DFT results

HSE06 run on alpha-Al2O3 (No. 167), (Mg_Al + Cl_O) complex, charge +1, spin 1/2, about C1 symmetry, nucleus: O with 3 Al at 1.85 to 1.96 Å and 1 Mg at 2.22 Å, 2.65 Å from the atom with the most spin (remark: this charge is never the stable one) finished: net p spin on the atom (in its PAW sphere) = 0.025 electrons
HSE06 run on monoclinic Ga2O3, (Fe_Ga + F_O) complex, charge +1, spin 5/2, on the O site with 3 Ga at a mean 1.91 Å and the Ga site with 6 O at a mean 2.00 Å, about C1 symmetry, nucleus: O with 3 Ga at 1.89 to 2.05 Å and 1 Fe at 2.10 Å, 2.1 Å from the atom with the most spin finished: net p spin on the atom (in its PAW sphere) = 0.058 electrons
HSE06 run on m-HfO2, (Zr_Hf + La_Hf) complex, charge +2, spin 3/2, about C1 symmetry, nucleus: O with 1 Zr at 2.05 Å, 1 Hf at 2.22 Å, 1 O at 2.31 Å and 1 La at 2.36 Å, 5.96 Å from the atom with the most spin finished: net p spin on the atom (in its PAW sphere) = 0.436 electrons
HSE06 run on wurtzite AlN (P63mc), Si on Al's site next to Zn on Al's site, charge +1, spin 1/2, about C1 symmetry, nucleus: N with 3 Al at 1.85 to 1.89 Å and 1 Zn at 1.95 Å, 3.28 Å from the atom with the most spin finished: net p spin on the atom (in its PAW sphere) = 0.050 electrons
HSE06 run on A-type La2O3, (Ge_La + F_O) complex, charge -1, spin 1/2, on the O site with 4 La at a mean 2.39 Å, about C1 symmetry, nucleus: O with 1 Ge at 1.93 Å and 3 La at 2.37 to 2.56 Å, 1.93 Å from the atom with the most spin (remark: this charge is never the stable one) finished: net p spin on the atom (in its PAW sphere) = 0.046 electrons
HSE06 run on wurtzite GaN (No. 186), (Li_Ga + Fe_Ga) complex, charge -2, spin 5/2, about Cs symmetry, nucleus: N with 3 Ga at 1.93 to 1.94 Å and 1 Fe at 2.02 Å, 2.02 Å from the atom with the most spin finished: net p spin on the atom (in its PAW sphere) = 0.084 electrons
HSE06 run on wurtzite ZnO, (Na_Zn + Ag_Zn) complex, charge 0, spin 1, about Cs symmetry, nucleus: O with 3 Zn at 1.99 to 2.02 Å and 1 Ag at 2.10 Å, 2.1 Å from the atom with the most spin, mean of 2 alike finished: net p spin on the atom (in its PAW sphere) = 0.310 electrons
HSE06 run on c-BN, (Si_B + Si_B) complex, charge +1, spin 1/2, about C2v symmetry, nucleus: N with 3 B at 1.57 Å and 1 Si at 1.73 Å, 1.73 Å from the atom with the most spin, mean of 2 alike finished: net p spin on the atom (in its PAW sphere) = 0.003 electrons
HSE06 run on monoclinic ZrO2 (No. 14), (Ga_Zr + C_O) complex, charge 0, spin 1/2, on the O site with 3 Zr at a mean 2.09 Å, about C1 symmetry, nucleus: O with 3 Zr at 2.10 to 2.19 Å, 2.77 Å from the atom with the most spin (remark: this charge is never the stable one) finished: net p spin on the atom (in its PAW sphere) = 0.026 electrons
HSE06 run on ordered Hf0.5Zr0.5O2 (No. 7), (Ti_Hf + N_O) complex, polar orthorhombic phase, Hf and Zr in alternate (001) planes, charge 0, spin 1/2, on the O site with 2 Hf and 1 Zr at a mean 2.11 Å, about C1 symmetry, nucleus: O with 2 Zr at 2.03 to 2.15 Å and 1 Hf at 2.14 Å, 2.88 Å from the atom with the most spin (remark: this charge is never the stable one) finished: net p spin on the atom (in its PAW sphere) = 0.014 electrons
HSE06 run on rutile GeO2 (P42/mnm), As on Ge's site next to F on O's site, charge +1, spin 1/2, about Cs symmetry, nucleus: O with 1 As at 1.78 Å and 2 Ge at 1.93 to 1.95 Å, 1.78 Å from the atom with the most spin (remark: this charge is never the stable one) finished: net p spin on the atom (in its PAW sphere) = 0.023 electrons
HSE06 run on Hf1 O4 Si1 (No. 141), (V_Hf + Si_Hf) complex, charge -1, spin 1/2, about C1 symmetry, nucleus: O with 1 Si at 1.63 Å and 2 Hf at 2.11 to 2.32 Å, 2.78 Å from the atom with the most spin finished: net p spin on the atom (in its PAW sphere) = 0.023 electrons
HSE06 run on rutile TiO2 (P42/mnm), Mn on Ti's site, charge -2, spin 5/2, about D2h symmetry, nucleus: O with 2 Ti at 1.85 to 1.88 Å and 1 Mn at 2.11 Å, 2.11 Å from the atom with the most spin, mean of 4 alike finished: net p spin on the atom (in its PAW sphere) = 0.008 electrons
HSE06 run on alpha-quartz SiO2 (P3221), Zr on Si's site next to interstitial Na, charge 0, spin 1/2, about C1 symmetry, nucleus: O with 1 Si at 1.58 Å, 1 Zr at 2.06 Å and 1 Na at 2.14 Å, 2.06 Å from the atom with the most spin (remark: this charge is never the stable one) finished: net p spin on the atom (in its PAW sphere) = 0.009 electrons
HSE06 run on cubic Y2O3 (Ia-3), Ge on Y's site next to Ge on Y's site, charge -1, spin 1/2, on the Y site with 6 O at a mean 2.28 Å and the Y site with 6 O at a mean 2.28 Å, about C1 symmetry, nucleus: O with 3 Y at 2.15 to 2.24 Å, 2.86 Å from the atom with the most spin (remark: this charge is never the stable one) finished: net p spin on the atom (in its PAW sphere) = 0.070 electrons
HSE06 run on magnesium oxide (MgO) (No. 225), (V_Mg + Na_Mg) complex, charge -1, spin 1, about C2v symmetry, nucleus: O with 6 Mg at 2.09 to 2.16 Å, 2.78 Å from the atom with the most spin, mean of 2 alike finished: net p spin on the atom (in its PAW sphere) = 0.060 electrons
HSE06 run on tetragonal rutile SnO2, point defect Sc_Sn, charge +1, spin 1, about C2v symmetry, nucleus: O with 2 Sn at 2.18 Å and 1 Sc at 2.27 Å, with the most spin, mean of 2 alike finished: net p spin on the atom (in its PAW sphere) = 0.711 electrons